DFT results

PBEsol on r2SCAN+rVV10 geometries gives Si in place of Hf at the 180° domain wall on (010) in polar orthorhombic (Pca21) HfO2 (with the tetragonal pattern kept and the polar layers in register, at -2% biaxial strain across the polar axis, charge 0, defect at (0, 0, 0) of the non-polar parent's cell, one defect per 52 Å² of wall, wall moving with oxygen staying in its cation tetrahedron) (remark: not checked against measurements) a domain-wall propagation barrier in the absence of the defect, at equal wall area of 0.131 eV.